Computed values

Formula	Symmetry	Case	Method	Remark	Result
polar o-phase of ZrO2 (Pca2₁)	-	(111) film at -3% biaxial strain, lowest unconstrained path found for polarization reversal in 32 formula units	HSE06 on r²SCAN+rVV10 geometries	not checked against measurements; the path passes a structure below both polar states	switching barrier 21.3 meV per formula unit
gaseous RhCl(PF3)2	-	name: chlorobis(trifluorophosphine)rhodium	binary-encounter-Bethe (BEB) theory on Hartree-Fock orbitals with an ωB97M-V threshold	not checked against measurements; Hartree-Fock's electronic state may differ from DFT's	electron-impact ionization rate coefficient (Maxwellian electrons, kT = 2 eV) 3.1e-16 m³/s; electron-impact ionization rate coefficient (Maxwellian electrons, kT = 3 eV) 2.5e-15 m³/s; electron-impact ionization rate coefficient (Maxwellian electrons, kT = 5 eV) 1.7e-14 m³/s; electron-impact ionization rate coefficient (Maxwellian electrons, kT = 10 eV) 9.4e-14 m³/s
zinc blende boron arsenide	-	Na-for-B substitution	r²SCAN with HSE06 band edges + a polaron self-interaction correction	may be too deep; a charge may not be stable	transition level above valence band (-1/-2) 1.60 eV; transition level below conduction band (-1/-2) 0.23 eV
tellurium-doped ZrO2 in the polar Pca2_1 phase, Te on 3.12% of cation sites	-	stress-free, one quasi-random Zr31TeO64 cell	HSE06	not checked against measurements	computed band gap (counting any defect levels) 4.49 eV
amorphous multicomponent oxide with In, Ga and Zn cations in a mole ratio of 2:1:2	-	O atom (bonded to 2 In and 1 Zn; 2.73 Å from the defect) at an O vacancy holding one H (charge -1; as H on metal; the missing O was bonded to 3 In and 1 Ga; nearest metals Ga at 1.6 Å, In at 2.2 Å, In at 2.4 Å, In at 2.5 Å and Ga at 3.4 Å)	HSE06 on r²SCAN geometries	such values missed their lab check; a learned potential made the glass; the structure isn't a minimum in HSE06; it may ionize in a larger cell; metals trap two of the electrons, and in HSE06 such forms are almost never as stable as charge +1	quadrupole coupling C_Q of ¹⁷O 4.69 MHz
cubic Laves phase Al2Ca	-	(110) top surface, current along [1-10], single crystal with fully diffuse surfaces	r²SCAN + a Boltzmann size-effect model	not checked against measurements; its bulk resistivity comes from a calculation that missed its lab check	square-wire resistivity at 295 K (5 nm wide) 25.6 μΩ cm; square-wire resistivity at 295 K (10 nm wide) 18.5 μΩ cm; square-wire resistivity at 295 K (20 nm wide) 14.4 μΩ cm
YAG (Y3Al5O12)	Ia-3d	In on Y's site	r2SCAN	-	distance from the In atom to its nearest neighbour, O (charge +1) 2.19 Å; displacement of the In atom from the lattice site (charge +1) 0.26 Å; distance from the In atom to its nearest neighbour, O (charge 0) 2.24 Å; displacement of the In atom from the lattice site (charge 0) 0.00 Å
the reaction Ir(acac)(CO)2(g) + 1/2 SiH4(g) → Ir(s) + 1/2 SiH3OC(CH3)(CHC(CH3)(O))(g) + 2 CHCOH(g) + 1/2 CO2(g)	-	acac: acetylacetonate	RPBE//rev-vdW-DF2	this method missed its lab check, putting depositions too far uphill	electronic reaction energy 5.02 eV; reaction free energy with each gas at 1 bar (200 °C) 3.65 eV; reaction free energy with each gas at 1 bar (300 °C) 3.39 eV; reaction free energy with each gas at 1 bar (400 °C) 3.12 eV
non-crystalline Ga-Zn oxide of metal composition Ga:Zn = 5:1	-	O atom (bonded to 2 Ga at 1.77 to 1.79 Å), defect-free, quenched sample 2	LAK on r²SCAN geometries	such values missed their lab check; a learned potential made the glass	quadrupole coupling C_Q of ¹⁷O -4.73 MHz
Ti2AlC	P6_3/mmc	vacancy-mediated migration of Mo, on Al's site, paired with a vacancy of Al	r2SCAN	-	Bader charge of Mo (in the lowest state) -1.44 e; magnetic moment of Mo (in the lowest state) 0.02 μB; relaxation volume (in the lowest state) -3.2 Å³; shortest Mo-Ti distance (in the lowest state) 2.76 Å; shortest Mo-Al distance (in the lowest state) 2.79 Å
Fe + O2CH dissociation channel of the isolated Fe(O2CH) molecule	-	-	B2GP-PLYP-D3(BJ)//ωB97X-D3(BJ)	not checked against measurements; a ground state's spin is unsure	bond dissociation energy at 0 K 3.82 eV
the gas-phase reaction SiCl3(CH2CH2CH3) + SiF(OSiH3)3 → SiFCl2(CH2CH2CH3) + SiCl(OSiH3)3	-	second reactant: a molecular model of a fluoride; surface modeled: silica	PW6B95-D3(BJ)//ωB97X-D3(BJ)	not checked against measurements	activation enthalpy at 298 K (from separated reactants, singlet path) 152.7 kJ/mol